[ωB97X-D3(BJ)] gaseous B(allyl)Cl2⁻, doublet, anion of: (allyl)dichloroborane: largest Cl-B-allyl angle = 136 degrees